Computed values

Q: What does r2SCAN give for BaMnFeAs2 (space group I-4m2)?
A: The theoretical band gap is 0.00 eV.

Q: What does r2SCAN give for the (10-10) surface of Pb3Se2Te (space group P-3m1) (11.4 Å film)?
A: The theoretical band gap is 1.13 eV.